We ran r2SCAN+U on NaV₂Cl₆ [#12] and found that its spontaneous magnetization is 0.28 T and its electron spin polarisation at ε_F is 100 %.
We ran r2SCAN meta-GGA on CoNi₄Ir₂ [#12] and found that its density of states at the Fermi level with spin-orbit coupling is 0.93 per eV per atom and its cohesive energy E_c including the spin-orbit interaction is 5.09 eV/atom.
When Ba₂CuWO₆ [#139] is calculated with r2SCAN+U, the net spin moment is 0.00 μB/atom.
When Tl2HfI5Cl [I4mm] is calculated with r2SCAN+rVV10, the per-atom electron population of the occupied Cl(3p) states is 5.4 and the Cl 3p-band center vs. VBM (occupied states) is -3.24 eV.
We ran r2SCAN meta-GGA on Ti₄CoNi [#216] and found that its d(log moment)/d(log volume) is 5.01 and its bulk modulus is 153 GPa.
When La₃Mg₇Ir₄ [#12] is calculated with r2SCAN meta-GGA, the Mg–Ir nearest-neighbor distance is 2.66 Å and the La–Ir nearest-neighbor distance is 2.95 Å.
We ran r2SCAN+U on Ca3Mn2AmO8 [P4mm] and found that its density of states at the Fermi level with spin-orbit coupling is 0.14 per eV per atom.
When hcp lithium is calculated with r2SCAN meta-GGA, the nearest-neighbour Li–Li distance is 3.09 Å.
When ErZnTl [#194] is calculated with r2SCAN meta-GGA, the Bader volume averaged over Er sites is 17.7 Å^3, the Bader volume averaged over Zn sites is 18.8 Å^3 and the Bader volume averaged over Tl sites is 30.1 Å^3.
We ran r2SCAN meta-GGA on BaAuGa [P213] and found that its per-atom electron population of the occupied Ga(4p) states is 2.8 and its occupied Ga 4p band center relative to the Fermi level is -2.15 eV.
When Ta₂WRu [#225] is calculated with r2SCAN meta-GGA, the interband ε_2 at 0.5 eV is 19, the interband ε_2 at 0.75 eV is 47, the interband ε_2 at 1 eV is 38, the interband ε_2 at 1.25 eV is 40, the interband ε_2 at 1.5 eV is 46 and the interband ε_2 at 2 eV is 57.
We ran r2SCAN+rVV10 on Pt₂Bi₂Te [#11] and found that its Fermi-level DOS projected onto Pt 5d orbitals (per eV per Pt atom) is 0.29, its Fermi-level DOS projected onto Bi 6s orbitals (per eV per Bi atom) is 0.028, its Fermi-level DOS projected onto Bi 6p orbitals (per eV per Bi atom) is 0.43, its Fermi-level DOS projected onto Te 5s orbitals (per eV per Te atom) is 0.020 and its Fermi-level DOS projected onto Te 5p orbitals (per eV per Te atom) is 0.52.
When Sc3NiIr2 [P-3m1] is calculated with r2SCAN meta-GGA, the d(log moment)/d(log volume) is 4.90 and the bulk modulus is 154 GPa.
When BaZnInBi₂ [#12] is calculated with r2SCAN+rVV10, the unscreened Drude ħω_p is 2.96 eV, the smallest principal value of unscreened ħω_p is 1.10 eV, the lowest plasmon excitation energy is 10.51 eV, the solar absorptance of an opaque sample is 47 %, the daylight transmission at 10 nm thickness is 23 % and the hyperbolic bandwidth is 0.19 eV.
We ran r2SCAN+rVV10 on Ac₂SiI₂ [#166] and found that its V/N is 41.1 Å³/atom.
When AgSc₂Se₄ [#227] is calculated with HSE06 hybrid DFT, the computed E_gap is 0.00 eV.
When HgVTeO6 [C2/c] is calculated with r2SCAN meta-GGA, the elastic stiffness constant C44 is 23.1 GPa, the elastic stiffness constant C55 is 26.3 GPa, the elastic stiffness constant C66 is 57.0 GPa, the elastic stiffness constant C15 is 7.6 GPa, the elastic stiffness constant C25 is 10.0 GPa and the elastic stiffness constant C35 is 13.9 GPa.
When C10H5Cl4NS2 [P21] is calculated with r2SCAN meta-GGA, the E_g (r2SCAN, no SOC) is 2.76 eV.
We ran r2SCAN meta-GGA on Ba₂NbN₃ [#64] and found that its hole eff. mass (a direction) is 0.68 m_e, its m_h* (∥ c) is 3.0 m_e and its hole effective mass along the b axis is 10 m_e.
When alpha-gadolinium metaborate is calculated with r2SCAN meta-GGA, the spontaneous magnetization is 0.83 T.
When Pd₈Si₂Te [#12] is calculated with r2SCAN meta-GGA, the DOS at E_F is 0.33 per eV per atom.
When C₅H₈IN₃ [#14] is calculated with r2SCAN+rVV10 shifted to the HSE06 gap, the direct absorption onset at α = 1 μm⁻¹ is 2.81 eV, the computed absorption edge offset above E_g is 0.05 eV, the direct absorption onset at α = 10 μm⁻¹ is 2.97 eV, the direct absorption coefficient at 589 nm is 0.00 per μm and the ideal solar cell efficiency for a 0.5 μm thick absorber with direct absorption only is 7.1 %.
We ran r2SCAN meta-GGA on Ta₂WMo₂Si₃ [#72] and found that its volume-normalized absorption cross section of a small nanosphere in water (400–700 nm) is 12 μm²/μm³ and its volume-normalized absorption cross section of a small nanosphere in water (700–1350 nm) is 3.8 μm²/μm³.
We ran r2SCAN+rVV10 on Y₂TeSe₂ [#71] and found that its bulk elastic modulus is 44 GPa.
We ran r2SCAN meta-GGA on Pt2RhSi [C2/m] and found that its intraband plasma frequency is 3.36 eV, its RMS Fermi velocity is 2.91 ×10⁵ m/s, its resistivity–mean free path product (ρλ) is 14.0 ×10⁻¹⁶ Ω m², its min. plasma freq. is 2.98 eV, its plasma frequency along the direction where it is highest is 3.60 eV and its ρλ product along the best axis is 11.8 ×10⁻¹⁶ Ω m².
When Ag2PdO2 [Immm] is calculated with r2SCAN+SOC, the spin splitting of the valence band is 0.00 meV, the k-linear spin-splitting coefficient of the valence band is 0.00 eV Å, the conduction-band spin splitting Δ_c is 0.00 meV and the coefficient α of the linear-in-k spin splitting in the conduction band is 0.00 eV Å.
We ran r2SCAN+rVV10 on BaSbSe₂F [#129] and found that its per-atom electron population of the occupied Se(4p) states is 4.7, its Se 4p-band center vs. VBM (occupied states) is -2.16 eV, its per-atom electron population of the occupied F(2p) states is 5.7 and its F 2p-band center vs. VBM (occupied states) is -4.78 eV.
We ran r2SCAN meta-GGA on Sc5Zr [Amm2] and found that its V/N is 24.5 Å³/atom.
When Mg₂AgAl [#47] is calculated with r2SCAN meta-GGA, the per-atom electron population of the occupied Ag(4d) states is 9.9, the occupied Ag 4d band center relative to the Fermi level is -5.56 eV, the per-atom electron population of the occupied Al(3p) states is 3.0 and the occupied Al 3p band center relative to the Fermi level is -3.03 eV.
We ran r2SCAN meta-GGA on Hf₂AuAl [#38] and found that its avg. Bader charge (Hf) is 1.19 e, its avg. Bader charge (Au) is -2.36 e and its avg. Bader charge (Al) is -0.01 e.
We ran r2SCAN+U shifted to the HSE06 gap on K₃PbMn₂F₉ [#164] and found that its refractive index perpendicular to the c axis at 589 nm is 1.55 and its refractive index along the c axis at 589 nm is 1.56.
When Ca₃Al₂Sn₃ [#62] is calculated with r2SCAN meta-GGA, the Bader volume averaged over Ca sites is 15.5 Å^3, the Bader volume averaged over Al sites is 16.6 Å^3 and the Bader volume averaged over Sn sites is 45.1 Å^3.